Within MACE-MPA-0 (machine-learned potential), NiAl5 intermetallic (No. 12) is found to have a lowest Γ-point phonon frequency excluding acoustic modes (imaginary reported as negative) of 87.42 cm-1.
Within r2SCAN, Na4Be4AsP3 (No. 107) is found to have a lowest Γ-point phonon frequency excluding acoustic modes (imaginary reported as negative) of 141.3 cm-1, an orientationally averaged electronic relative permittivity εr,∞ of 6.818 and a polarization-averaged long-wavelength refractive index of 2.611.
Within PBEsol, Ba3Mg2Zn intermetallic (No. 123) is found to have a lowest Γ-point phonon frequency excluding acoustic modes (imaginary reported as negative) of 49.67 cm-1.
Within HSE06, WMnNiAl intermetallic (No. 216) (applied [001]–[110] shear of +1.5%) is found to have a lowest Γ-point phonon frequency excluding acoustic modes (imaginary reported as negative) of 162.7 cm-1.
Within PBEsol, ordered BeS0.2Te0.8 (No. 160) (+2% biaxial strain parallel to (10-10), zero out-of-plane strain) is found to have a lowest Γ-point phonon frequency excluding acoustic modes (imaginary reported as negative) of 47.32 cm-1.
Within PET-MAD-S 1.6 (machine-learned potential), Ta2Mo2CN (No. 164) is found to have a lowest Γ-point phonon frequency excluding acoustic modes (imaginary reported as negative) of 40.76 cm-1.
InBAl3Sb5 (No. 44) was studied in PET-OMat-S (machine-learned potential), where its lowest Γ-point phonon frequency excluding acoustic modes (imaginary reported as negative) equals 37.15 cm-1.
Within PET-OMat-S (machine-learned potential), ordered CdSe0.2Te0.8 (No. 160) is found to have a lowest Γ-point phonon frequency excluding acoustic modes (imaginary reported as negative) of 21.13 cm-1.
Within r2SCAN, Tl2PtBr5F (I4mm) is found to have a lowest Γ-point phonon frequency excluding acoustic modes (imaginary reported as negative) of -29.89 cm-1, an orientationally averaged electronic relative permittivity εr,∞ of 4.525 and a polarization-averaged long-wavelength refractive index of 2.127.
Within PET-OMAD-S (machine-learned potential), the zirconium tantalum vanadium silicide ZrTaVSi6 (No. 3) is found to have a lowest Γ-point phonon frequency excluding acoustic modes (imaginary reported as negative) of 121.6 cm-1.
ordered In0.5Ga0.5Sb (No. 21) was studied in MACE-MPA-0 (machine-learned potential), where its lowest Γ-point phonon frequency excluding acoustic modes (imaginary reported as negative) equals 30.35 cm-1.
Within PBEsol, Sr2PtAu intermetallic (No. 123) is found to have a lowest Γ-point phonon frequency excluding acoustic modes (imaginary reported as negative) of 57.50 cm-1, a phonon contribution to the basal-plane electrical resistivity at 300 K of 12.79 μΩ-cm, a c-axis ρe-ph at 300 K of 13.97 μΩ-cm, a λe-ph of 0.269 and a mean free path of electrons at 300 K of 12.45 nm.